{"formula": "Al2GaLa2", "sg": "C2/m, monoclinic", "xc": "r2SCAN meta-GGA", "interband contribution to ε2 at 0.5 eV": 66, "interband contribution to ε2 at 0.75 eV": 36, "interband contribution to ε2 at 1 eV": 25, "interband contribution to ε2 at 1.25 eV": 20, "interband contribution to ε2 at 1.5 eV": 21, "interband contribution to ε2 at 2 eV": 19}
{"formula": "AlIr4Sc2Si3", "sg": "P-4m2, tetragonal", "xc": "r2SCAN meta-GGA", "interband contribution to ε2 at 0.5 eV": 56, "interband contribution to ε2 at 0.75 eV": 41, "interband contribution to ε2 at 1 eV": 32, "interband contribution to ε2 at 1.25 eV": 22, "interband contribution to ε2 at 1.5 eV": 19, "interband contribution to ε2 at 2 eV": 16}
{"formula": "BiNbNiSe3", "sg": "P21/m", "xc": "r2SCAN meta-GGA", "interband contribution to ε2 at 0.5 eV": 37, "interband contribution to ε2 at 0.75 eV": 30, "interband contribution to ε2 at 1 eV": 15, "interband contribution to ε2 at 1.25 eV": 13, "interband contribution to ε2 at 1.5 eV": 12, "interband contribution to ε2 at 2 eV": 15}
{"formula": "NbSc4N5", "sg": "Immm, orthorhombic", "xc": "r2SCAN meta-GGA", "interband contribution to ε2 at 0.5 eV": 1.8, "interband contribution to ε2 at 0.75 eV": 1.0, "interband contribution to ε2 at 1 eV": 12, "interband contribution to ε2 at 1.25 eV": 19, "interband contribution to ε2 at 1.5 eV": 17, "interband contribution to ε2 at 2 eV": 4.2}
{"formula": "Ga8Mo2W", "sg": "C2/m, monoclinic", "xc": "r2SCAN meta-GGA", "interband contribution to ε2 at 0.5 eV": 10, "interband contribution to ε2 at 0.75 eV": 9.3, "interband contribution to ε2 at 1 eV": 10, "interband contribution to ε2 at 1.25 eV": 13, "interband contribution to ε2 at 1.5 eV": 14, "interband contribution to ε2 at 2 eV": 19}
{"formula": "Al2InPd9", "sg": "P4/mmm, tetragonal", "xc": "r2SCAN meta-GGA", "interband contribution to ε2 at 0.5 eV": 33, "interband contribution to ε2 at 0.75 eV": 23, "interband contribution to ε2 at 1 eV": 23, "interband contribution to ε2 at 1.25 eV": 26, "interband contribution to ε2 at 1.5 eV": 25, "interband contribution to ε2 at 2 eV": 32}
{"formula": "Ir2W3N", "sg": "P4132, cubic", "xc": "r2SCAN meta-GGA", "interband contribution to ε2 at 3 eV": 26, "interband contribution to ε2 at 5 eV": 12}
{"formula": "Zr6SbN", "sg": "R-3, rhombohedral", "xc": "r2SCAN meta-GGA", "interband contribution to ε2 at 3 eV": 15, "interband contribution to ε2 at 5 eV": 8.2}
{"formula": "ZnIr5Sc2Si2", "sg": "P4/mbm, tetragonal", "xc": "r2SCAN meta-GGA", "interband contribution to ε2 at 3 eV": 14, "interband contribution to ε2 at 5 eV": 10}
{"formula": "Pd8La2P", "sg": "Amm2, orthorhombic", "xc": "r2SCAN meta-GGA", "interband contribution to ε2 at 3 eV": 12, "interband contribution to ε2 at 5 eV": 6.9}
{"formula": "palladium monotelluride (PdTe)", "sg": "R3m, rhombohedral", "xc": "r2SCAN meta-GGA", "interband contribution to ε2 at 0.5 eV": 59, "interband contribution to ε2 at 0.75 eV": 36, "interband contribution to ε2 at 1 eV": 33, "interband contribution to ε2 at 1.25 eV": 29, "interband contribution to ε2 at 1.5 eV": 28, "interband contribution to ε2 at 2 eV": 20}
{"formula": "Fe2TiP2", "sg": "P-3m1, trigonal", "xc": "r2SCAN meta-GGA", "interband contribution to ε2 at 0.5 eV": 58, "interband contribution to ε2 at 0.75 eV": 48, "interband contribution to ε2 at 1 eV": 33, "interband contribution to ε2 at 1.25 eV": 28, "interband contribution to ε2 at 1.5 eV": 22, "interband contribution to ε2 at 2 eV": 18}
{"formula": "ScY2", "sg": "I4/mmm, tetragonal", "xc": "r2SCAN meta-GGA", "interband contribution to ε2 at 3 eV": 9.8, "interband contribution to ε2 at 5 eV": 4.3}
{"formula": "Cu2Zn8Al", "sg": "C2/m", "xc": "r2SCAN meta-GGA", "interband contribution to ε2 at 0.5 eV": 172, "interband contribution to ε2 at 0.75 eV": 66, "interband contribution to ε2 at 1 eV": 43, "interband contribution to ε2 at 1.25 eV": 29, "interband contribution to ε2 at 1.5 eV": 25, "interband contribution to ε2 at 2 eV": 15}
{"formula": "Ba2Pd3CuGa4", "sg": "P-4m2", "xc": "r2SCAN meta-GGA", "interband contribution to ε2 at 0.5 eV": 79, "interband contribution to ε2 at 0.75 eV": 50, "interband contribution to ε2 at 1 eV": 33, "interband contribution to ε2 at 1.25 eV": 27, "interband contribution to ε2 at 1.5 eV": 26, "interband contribution to ε2 at 2 eV": 15}
{"formula": "ScYCa2Se4", "sg": "P2/m, monoclinic", "xc": "r2SCAN meta-GGA", "interband contribution to ε2 at 3 eV": 0.59, "interband contribution to ε2 at 5 eV": 6.2}
{"formula": "Ag3BaSb2", "sg": "C2/m, monoclinic", "xc": "r2SCAN+rVV10", "interband contribution to ε2 at 3 eV": 14, "interband contribution to ε2 at 5 eV": 6.4}
{"formula": "Ca4Al3Ge", "sg": "Pmm2", "xc": "r2SCAN meta-GGA", "interband contribution to ε2 at 0.5 eV": 15, "interband contribution to ε2 at 0.75 eV": 13, "interband contribution to ε2 at 1 eV": 17, "interband contribution to ε2 at 1.25 eV": 21, "interband contribution to ε2 at 1.5 eV": 17, "interband contribution to ε2 at 2 eV": 17}
{"formula": "ZnPt2", "sg": "C2/m, monoclinic", "xc": "r2SCAN meta-GGA", "interband contribution to ε2 at 0.5 eV": 92, "interband contribution to ε2 at 0.75 eV": 64, "interband contribution to ε2 at 1 eV": 47, "interband contribution to ε2 at 1.25 eV": 34, "interband contribution to ε2 at 1.5 eV": 25, "interband contribution to ε2 at 2 eV": 24}
{"formula": "Hf2C", "sg": "Fd-3m, cubic", "xc": "r2SCAN meta-GGA", "interband contribution to ε2 at 3 eV": 7.5, "interband contribution to ε2 at 5 eV": 8.5}
{"formula": "PaCr4Zn3O12", "sg": "Im-3, cubic", "xc": "r2SCAN+U", "interband contribution to ε2 at 0.5 eV": 2.3, "interband contribution to ε2 at 0.75 eV": 1.1, "interband contribution to ε2 at 1 eV": 0.10, "interband contribution to ε2 at 1.25 eV": 0.22, "interband contribution to ε2 at 1.5 eV": 0.52, "interband contribution to ε2 at 2 eV": 2.5}
{"formula": "La2AgO4", "sg": "I4/mmm", "xc": "r2SCAN meta-GGA", "interband contribution to ε2 at 3 eV": 0.36, "interband contribution to ε2 at 5 eV": 1.6}
{"formula": "ordered TaW2.5Mo2.5", "sg": "C2/m, monoclinic", "xc": "r2SCAN meta-GGA", "interband contribution to ε2 at 3 eV": 24, "interband contribution to ε2 at 5 eV": 22}
{"formula": "In2Rh4NiMg", "sg": "P4/mmm, tetragonal", "xc": "r2SCAN meta-GGA", "interband contribution to ε2 at 0.5 eV": 31, "interband contribution to ε2 at 0.75 eV": 38, "interband contribution to ε2 at 1 eV": 44, "interband contribution to ε2 at 1.25 eV": 38, "interband contribution to ε2 at 1.5 eV": 29, "interband contribution to ε2 at 2 eV": 23}
{"formula": "SnSr2GeN", "sg": "P21/m, monoclinic", "xc": "r2SCAN+rVV10", "interband contribution to ε2 at 0.5 eV": 1.4, "interband contribution to ε2 at 0.75 eV": 3.8, "interband contribution to ε2 at 1 eV": 5.9, "interband contribution to ε2 at 1.25 eV": 7.2, "interband contribution to ε2 at 1.5 eV": 5.3, "interband contribution to ε2 at 2 eV": 11}
{"formula": "Pt7Mg", "sg": "Fm-3m, cubic", "xc": "r2SCAN meta-GGA", "interband contribution to ε2 at 0.5 eV": 99, "interband contribution to ε2 at 0.75 eV": 62, "interband contribution to ε2 at 1 eV": 44, "interband contribution to ε2 at 1.25 eV": 36, "interband contribution to ε2 at 1.5 eV": 24, "interband contribution to ε2 at 2 eV": 15}
{"formula": "V4GeSiN2", "sg": "P-6m2, hexagonal", "xc": "r2SCAN meta-GGA", "interband contribution to ε2 at 3 eV": 11, "interband contribution to ε2 at 5 eV": 12}
{"formula": "Al9Ga2Zn", "sg": "P4/mmm, tetragonal", "xc": "r2SCAN meta-GGA", "interband contribution to ε2 at 3 eV": 6.8, "interband contribution to ε2 at 5 eV": 1.2}
{"formula": "YNi2Zn", "sg": "P63/mmc", "xc": "r2SCAN meta-GGA", "interband contribution to ε2 at 3 eV": 9.9, "interband contribution to ε2 at 5 eV": 5.1}
{"formula": "Ir4ZrY3", "sg": "P4/mmm, tetragonal", "xc": "r2SCAN meta-GGA", "interband contribution to ε2 at 0.5 eV": 111, "interband contribution to ε2 at 0.75 eV": 57, "interband contribution to ε2 at 1 eV": 40, "interband contribution to ε2 at 1.25 eV": 27, "interband contribution to ε2 at 1.5 eV": 20, "interband contribution to ε2 at 2 eV": 12}
{"formula": "Ni2MnMg2", "sg": "Immm, orthorhombic", "xc": "r2SCAN meta-GGA", "interband contribution to ε2 at 3 eV": 14, "interband contribution to ε2 at 5 eV": 4.6}
{"formula": "Y2MgAu4Al3", "sg": "P-4m2", "xc": "r2SCAN meta-GGA", "interband contribution to ε2 at 0.5 eV": 74, "interband contribution to ε2 at 0.75 eV": 43, "interband contribution to ε2 at 1 eV": 28, "interband contribution to ε2 at 1.25 eV": 22, "interband contribution to ε2 at 1.5 eV": 20, "interband contribution to ε2 at 2 eV": 9.8}